Computed values

DFT (r2SCAN) run on CsAuF4 (cesium gold fluoride) [No. 71] finished: static dielectric constant = 5.2
DFT (r2SCAN) run on SrEr2S4 [Pnma] finished: static dielectric constant = 15.2
r²SCAN+U and HSE06 run on Co2SiP4O14 [No. 15] finished: static dielectric constant = 6.1
DFT (r2SCAN) run on Sr3ErRhO6 [R-3c] finished: static dielectric constant = 13.1